Calculated properties

The Ga-Ga pair (GaSi–GaSi) in 4H-SiC was studied in HSE06, where its net spin moment (charge -1) equals 1 μB and its net spin moment (charge -2) equals 0 μB.
Within DD-RSH-CAM, interstitial H in Bi2Pt2O7 [Fd-3m] is found to have a transition level above valence band (+1/0) of 1.78 eV and a transition level below conduction band (+1/0) of 0.68 eV.
the (100) BiCoO$_{5}$As surface [P$\bar{1}$] (outermost layer BiO, subsurface O) was studied in r²SCAN+U, where its calculated gap at face equals 3.32 eV.
A N-on-O substitution (NO) in wurtzite ZnO was studied in HSE06 (remark: shallow levels aren't counted), where its lowest stable charge equals -1 e.
An In-on-Cd substitution (InCd) in MgCdSe$_{2}$ (magnesium cadmium selenide) [P$\bar{4}$m2] was studied in r²SCAN+rVV10 with HSE06 band edges (remark: further charges may be stable), where its unpaired electrons (charge +1) equals 0.00 and its unpaired electrons (charge 0) equals 1.
A Si antisite on the Zn site (SiZn) in Zn$_{2}$Si$_{2}$AsP$_{3}$ [C2] was studied in r²SCAN with HSE06 band edges, where its emission width at 300 K (hole capture at charge +1) equals 0.32 eV.
Within r²SCAN with HSE06 band edges, a B monovacancy (VB) in Ag$_{3}$BO$_{3}$ [R$\bar{3}$c] is found to have a unpaired electrons (charge +2) of 1, a unpaired electrons (charge +1) of 2, a unpaired electrons (charge 0) of 1, a unpaired electrons (charge -1) of 0.00, a unpaired electrons (charge -2) of 1 and a unpaired electrons (charge -3) of 0.00.
Within r²SCAN, the (001) surface of Sc2IrO6 [P42/mnm] (ending in Sc over 2 O) is found to have a tensile surface stress averaged over directions of 1.2 N/m.
The (100) surface of TiFe [Pm-3m] (ending in half a plane of Fe over Ti) was studied in r²SCAN, where its work function equals 3.8 eV.
Within r²SCAN, the (100) surface of ZrTi3N4 [Pm-3m] (ending in Ti2N2 over ZrTiN2) is found to have a work function of 2.9 eV.
The (112) facet of Fe$_{8}$Al$_{2}$Si (iron aluminum silicide) [C2/m] (outermost layer Fe$_{8}$Al$_{2}$Si, subsurface Fe$_{8}$Al$_{2}$Si) was studied in r²SCAN, where its moment within spheres of topmost atoms (Fe) equals 2.83 μB.
Within HSE06, the (101) surface of HfTiO4 [I41/a] (ending in O over Hf, from the bulk band edges) is found to have an ionization potential of 7.0 eV.
Within HSE06, the (001) C$_{13}$H$_{14}$Cl$_{2}$N$_{2}$Zn surface [P2$_{1}$/m] (outermost layer Cl, subsurface 2 H, from the bulk band edges) is found to have an electron affinity of 3.0 eV.
The (1-10) surface of RbSbBrF3 [P-1] (ending in F over Sb) was studied in r²SCAN, where its outer atoms move out from slab middle (F) equals -0.10 Å.
The (11-2) surface of La5Pt2O12 [C2/m] (ending in O over PtO4, O and 5 La) was studied in r²SCAN, where its surface energy equals 0.9 J/m².
Within r²SCAN, the (100) facet of Ag$_{3}$FeF$_{8}$ (silver iron fluoride) [P1] (outermost layer 4 F, subsurface Ag$_{2}$Fe and, on the other side, outermost layer Ag, subsurface F) is found to have a mean surface energy of 0.15 J/m² and a mean tensile surface stress averaged over directions of -0.3 N/m.